Calculations on In2AlSb3 in I-4m2 with r2SCAN yield a m_h* (harmonic average over directions) of 0.091 m0.
Calculations on rhombohedral Cd4S3Se2Zn in R3m (+2.4% equibiaxial strain in (0001), other strain components zero) with PBEsol yield a m_h* (harmonic average over directions) of 0.226 m0, a strain energy of 10.04 meV per atom and a half-trace of the in-plane stress tensor (compression negative) of 2.824 GPa.
With GFN1-xTB (tight binding), we obtain for monoclinic HfN8Si5 in Pm a m_h* (harmonic average over directions) of 2.451 m0.
Calculations on tetragonal Ge2O6TiZr in P4mm with LAK yield a m_h* (harmonic average over directions) of 0.666 m0.